First-principles data

| Crystal | Symmetry | Theory | Result | observed |
|---|---|---|---|---|
| Ca5ZnO6 | P4/mmm | r2SCAN | density 3.81 g/cm³; cohesive energy 5.31 eV/atom | - |
| polar orthorhombic zirconia | - | r2SCAN | density 5.98 g/cm³; energy above competing phases 17 meV/atom; cohesive energy 7.50 eV/atom | ZrO2 (monoclinic, P21/c): density = 5.65 g/cm³; ZrO2 (phase not stated): cohesive energy = 7.6 eV per atom |
| Bi2LaLi2Na | P-3m1 | r2SCAN+rVV10 | density 6.41 g/cm³; energy above competing phases -19 meV/atom; cohesive energy 3.14 eV/atom | - |
| ordered W0.2Mo0.8 | C2/m | r2SCAN | density 12.01 g/cm³; energy above competing phases 3 meV/atom; cohesive energy 6.10 eV/atom; states at Fermi level 0.52 per eV per atom | - |
| Sn2Cd4Sr | P4_2/mnm | r2SCAN | density 6.91 g/cm³; energy above competing phases 53 meV/atom; cohesive energy 2.03 eV/atom; states at Fermi level 0.37 per eV per atom | - |
| Cd8Zn3PdTe12 | P1 | r2SCAN+rVV10 | density 5.88 g/cm³; energy above competing phases 65 meV/atom; cohesive energy 2.54 eV/atom | - |
| SnCu2Se2S | Cc | r2SCAN | density 5.46 g/cm³; energy above competing phases 18 meV/atom; cohesive energy 3.55 eV/atom | - |
| In4Rh2Hf5 | Pbam | r2SCAN | density 11.76 g/cm³; energy above competing phases -29 meV/atom; cohesive energy 5.34 eV/atom; states at Fermi level 0.24 per eV per atom | - |